Simulation summary

With r2SCAN+rVV10, we obtain for orthorhombic ordered Mg0.4Cd0.2Zn0.4Se in Imm2 a rms displacement at 298 K (Mg, a) of 0.122 Å, a rms displacement at 298 K (Mg, b) of 0.123 Å, a rms displacement at 298 K (Mg, c) of 0.124 Å, a rms displacement at 298 K (Cd, a) of 0.136 Å, a rms displacement at 298 K (Cd, b) of 0.135 Å and a rms displacement at 298 K (Cd, c) of 0.132 Å.

With r2SCAN+rVV10, we obtain for orthorhombic BaAg2SiSe4 in I222 a rms displacement at 298 K (Ag, a) of 0.141 Å, a rms displacement at 298 K (Ag, b) of 0.174 Å, a rms displacement at 298 K (Ag, c) of 0.208 Å, a rms displacement at 298 K (Ba, a) of 0.129 Å, a rms displacement at 298 K (Ba, b) of 0.117 Å and a rms displacement at 298 K (Ba, c) of 0.107 Å.

Calculations on Mg2TeSe in Cm with r2SCAN+rVV10 yield a rms displacement at 298 K (Se, a) of 0.119 Å, a rms displacement at 298 K (Se, b) of 0.120 Å and a rms displacement at 298 K (Se, c) of 0.125 Å.

With r²SCAN, we obtain for LiAlAs2O7 in C2 a rms displacement at 298 K (As, a) of 0.064 Å, a rms displacement at 298 K (As, b) of 0.063 Å, a rms displacement at 298 K (As, c) of 0.060 Å, a rms displacement at 298 K (O, a) of 0.094 Å, a rms displacement at 298 K (O, b) of 0.081 Å and a rms displacement at 298 K (O, c) of 0.091 Å.